Computed values

With harmonic transition-state theory on rev-vdW-DF2, we obtain for the reaction Ru(EtCp)(dmpd)* → Ru(dmpd)* + (EtCp)* on Ru(0001) precovered with 5.0 H per nm² (1.59 nm² cell, dmpd: 2,4-dimethylpentadienyl) (remark: this method missed its lab check on clean surfaces' barriers; the search may have missed a lower arrangement of the layer; any barrier to entering the layer is left out; DFT didn't follow the whole path; the saddle is mainly another motion than the bond's breaking; may be too fast, as any rise to the separated fragments isn't counted) a common logarithm of the reaction probability per surface collision from the gas phase at 300 °C, layer blocking not included of -0.8.
With DFT (r2SCAN), we obtain for InSb (F-43m) (in tension along [100], other stresses relaxed) a relative change in volume ΔV/V0 under 1% tensile strain of 0.3 %, a relative change in volume ΔV/V0 under 2.5% tensile strain of 0.8 %, a relative change in volume ΔV/V0 under 5% tensile strain of 1.7 %, a relative change in volume ΔV/V0 under 7.5% tensile strain of 2.6 %, a relative change in volume ΔV/V0 under 10% tensile strain of 3.6 % and a relative change in volume ΔV/V0 under 12.5% tensile strain of 4.7 %.
Calculations on one Ni atom on free-standing monolayer 1H-MoSe2 with two neighbouring empty Se columns with HSE06+rVV10 on r²SCAN+rVV10 geometries (remark: not checked against measurements; leaving the opening costs more) yield a penetration barrier through the sheet from the landing site of 0.48 eV.
Calculations on a surface Mo atom (bonded to 2 O and 10 Mo, and to Si of the adsorbate; 1.1 Å below the adsorbate-free surface's top heavy atom) beside intact adsorbed Si2H6 on Mo(110) slab with a p(2×1) array of O adatoms in threefold-coordinated hollows (½ monolayer) (coverage 0.89 per nm²) with r²SCAN+rVV10 (remark: partly dissociated, with a bond stretched by over 18%) yield a molybdenum–oxygen bond length of 2.05 angstrom, a shortest Mo–Mo bond length of 2.65 angstrom, a Mo-Mo bond length (max) of 3.18 angstrom and a d(Mo–Si_ads) of 3.00 angstrom.
With DFT (PBEsol), we obtain for interstitial Cl in a stack of orthorhombic Hf0.5Zr0.5O2 between TiN(111) electrodes with 5.6 more O per nm² (1.5 Å from the electrode's outer plane at interface 1, 6.3×10¹³ per cm²) (remark: one site in one model; the defect moves or rebonds away from this site) a ΔN_Bader of the electrode due to the defect (positive for electrons gained) of 0.42 and a net atomic charge of Cl from Bader analysis of -0.79 e.
With ωB97X-D3(BJ), we obtain for gaseous InH2(OH)⁺ (doublet, cation of: dihydrido(hydroxo)indium) a centre-to-ligand In–H distance of 1.663 angstrom, an indium–oxygen distance of 2.366 angstrom, a θ(H–In–H) of 168 ° and a H–In–O angle of 96 °.
With RPBE on rescaled r²SCAN geometries, we obtain for a fluorine interstitial in Mo3Si (#223) (under 1 bar each of HF and H2, if no compound forms) (remark: not checked against measurements) a log₁₀ ceq (dissolved F atoms per host atom, T = 100 °C) of -72.4, a log₁₀ ceq (dissolved F atoms per host atom, T = 400 °C) of -42.0 and a log₁₀ ceq (dissolved F atoms per host atom, T = 800 °C) of -27.8.
With transition-state theory on optB88-vdW//r²SCAN+rVV10, we obtain for the reaction MoCl5 → MoCl4* + Cl* at a full inhibitor layer of acetic acid (bound by AcOH → C2H3O2* + ½ H2; 6.7 per nm²), less one molecule per cell, on clean (111) surface of copper (1.48 nm² cell, gas at 10 Pa) (remark: not checked against measurements; from a constrained structure, not a true saddle; the adsorbed precursor is ionized, so this holds only at about one per cell; the inhibitors move aside, over an unknown barrier; the top may be a constrained point on the way into the layer; with estimated vibrations) a kB T² d ln k/dT for the reaction from the adsorbed state at 400 °C of 0.26 eV, a log10(k/s⁻¹) from the adsorbed state at 400 °C of 11.2 and a log10 of the gross forward rate per site in s⁻¹ at 400 °C, not corrected for the reverse reaction of 4.1.
With optB88-vdW//rev-vdW-DF2, we obtain for NH2/Ni(111) (0.85 nm² cell) (remark: not checked against measurements) an adsorbate formation energy averaged over the layer, 9.4 nm⁻², with chemical potentials set by NH3(g) and H2(g) of -0.25 eV.
With r²SCAN+rVV10, we obtain for a Pbcn HfO2 (111) slab in vacuum (5 cation layers) (indexed on a 4.9 × 5.7 × 5.2 Å cell, with 1 HF taken up on each face per 48 Å² cell) (remark: the same calculation in HSE06 missed its lab check; sensitive to the arrangement of H; the k-mesh can miss a band edge) an ionisation potential from the bulk valence band maximum averaged over the two faces of 8.05 eV.
Calculations on SiH3(NEt2) adsorbed on Si(100)-(2×1), with one H on each dimer atom (coverage 0.85 per nm², intact) with r²SCAN+rVV10 yield an E_def,surf of 0.00 eV, an adsorbate distortion energy of 0.05 eV, a ΔE_int of the deformed adsorbate and slab of -0.49 eV and a nonlocal dispersion contribution to the adsorption energy of -0.35 eV.
With PBEsol (partly with r²SCAN force constants) + T-matrix and Boltzmann transport, we obtain for gallium on the aluminum site in AlN (neutral, 1e20 defects/cm³, averaged over directions) (remark: the same calculation in r2SCAN missed its lab check) a κL at 200 K of 255 W m⁻¹ K⁻¹, a κL at 400 K of 128 W m⁻¹ K⁻¹ and a κL at 600 K of 87.1 W m⁻¹ K⁻¹.